{"formula": "AlGa₃N₃As", "sg": "Cm", "xc": "MS-B86bl", "remark": "doubtful: it includes the strain energy of another functional's geometry", "E_f [eV per atom]": -0.25}
{"formula": "TaWN₂", "sg": "Cmc2₁", "xc": "PET-OMat-S (machine-learned potential)", "E_f [eV per atom]": -0.73}
{"formula": "CaInAlCl₂F₄", "sg": "C2", "xc": "r²SCAN", "E_f [eV per atom]": -2.97}
{"formula": "RbBaHgAs", "sg": "F4̄3m", "xc": "HSE06", "E_f [eV per atom]": -0.63}